When diffusion of interstitial Cl in cubic HfC (Fm-3m, #225) (in its stable configuration Cl displaces C and occupies its site, at the highest-energy transition state for 3D diffusion, Cl coordinated by 4 C and 3 Hf) is calculated with DFT (r2SCAN), the nearest Cl–C separation is 1.90 Å, the nearest Cl–Hf separation is 2.24 Å, the d(Cl–nearest ideal C site) is 1.66 Å and the chlorine hopping distance is 0.84 Å.